Calculated properties

Q: What does DFT (LDA) give for YAlN<sub>2</sub> [P3m1, #156]?
A: The calculated band gap is 1.91 eV.

Q: What does DFT-PBEsol give for Ti<sub>3</sub>PtSi<sub>4</sub> [P2<sub>1</sub>/m, #11] (+2.4% uniaxial strain along [100], other dimensions held)?
A: The calculated band gap is 0.00 eV.

Experimentally, CdS (F-43m) has a band gap of 2.42 eV (sphalerite, 298 K).
Q: What does PBE+D3 give for zinc-blende CdS [F-43m]?
A: The calculated band gap is 1.05 eV.

Experiment gives unstrained ZnS (cubic, F-43m) a band gap of 3.8 eV (single crystal).
Q: What does DFT (LDA) give for cubic ZnS (-1% uniaxial strain along [111])?
A: The calculated band gap is 2.09 eV.